Simulation summary

formula  space group  theory  formation energy per atom [eV/atom]
Ga3N2P  P3m1  PET-OMat-S (machine-learned potential)  -0.26
ordered Mg0.5Zn0.5CuO2  P3m1  GGA-PBE  -1.22